compound & symmetry & case & theory & result & measured \\
\hline
Ir1 Rh3 & Pmmm & - & PBEsol & formation energy -0.01 eV/atom & - \\
Al5 Rh2 & P6$_3$/mmc & Pd$_{\mathrm{Al}}$ (next to 8 Al and 4 Rh), 1/20 substitution & rev-vdW-DF2 & density of states within about 0.4 eV of the Fermi level 0.317 states/eV per atom & - \\
galena (lead sulphide) & - & - & r²SCAN & calculated smallest direct gap 0.703 eV & smallest direct gap 0.41 eV (rocksalt, 300 K) \\
Cr2 Fe5 & I4/mmm & - & r²SCAN & volume 11.5 Å³/atom & - \\
ZrTi2C3 & I4/mmm & - & r²SCAN & lattice constant a 3.174 Å; lattice constant c 13.37 Å & - \\
orthorhombic mercury oxide & - & Bi$_{\mathrm{Hg}}$, 1/16 substitution & r²SCAN+D3(BJ) & lattice constant a 6.777 Å; lattice constant b 5.438 Å; lattice constant c 3.525 Å; mean distance from the doped site to its 2 nearest neighbours 2.273 Å; change in volume per atom -0.248 % & - \\
Ga3 P1 Sb2 & P3m1 & - & LDA & density of states within about 0.4 eV of the Fermi level 0.059 states/eV per atom & - \\
Al5 Co2 Ta1 & I4/mmm & (1 0 0) face, t$_{film}$ = 7.8 Å & r²SCAN+rVV10 & density of states within about 0.2 eV of the Fermi level 0.736 states/eV per atom & - \\